First-principles data

We ran rev-vdW-DF2 on the (11-20) surface of TaSiC2 [R3m] (4.8 Å film) and found that its near-Fermi-level density of states (DOS, window half-width ≈ 0.2 eV) is 0.286 states/eV per atom.
We ran DFT (PBE) on PtHg4 [No. 229] and found that its near-Fermi-level density of states (DOS, window half-width ≈ 0.4 eV) is 0.204 states/eV per atom.
We ran DFT-LDA on LaTiSi2 [No. 31] (remark: doubtful: it includes the strain energy of another functional's geometry) and found that its formation energy is -0.65 eV per atom.
We ran DFT (PBEsol) on CuSn4 [Ccce] and found that its near-Fermi-level density of states (DOS, window half-width ≈ 0.2 eV) is 0.429 states/eV per atom.
We ran DFT (r2SCAN) on a neutral Al-on-P antisite (site 3 of 3) in Ga4Al2P3As3 [P3m1] (36-atom cell, from the pure elements) and found that its ΔEf is 3.45 eV.
We ran HSE06@PBE on the (010) surface of AlNbO4 [Cmmm] (12.9 Å film) and found that its E_vac − E_CBM is 4.67 eV.
When the (11-20) La2FeAlO6 surface [No. 148] (11.1 Å thick) is calculated with HSEsol (remark: not the ground state), the VBM depth below vacuum is 6.68 eV.
When Rb2Cs2Se3S3 [Cm] is calculated with PBE0@PBE, the calculated direct band gap is 2.687 eV.